{"compound": "monoclinic Mn1 Pd6 Pt1 Rh1", "space_group": "Cm", "method": "r2SCAN meta-GGA", "remark": "not the ground state", "magnetic moment per atom [Bohr magnetons per atom]": 0.81}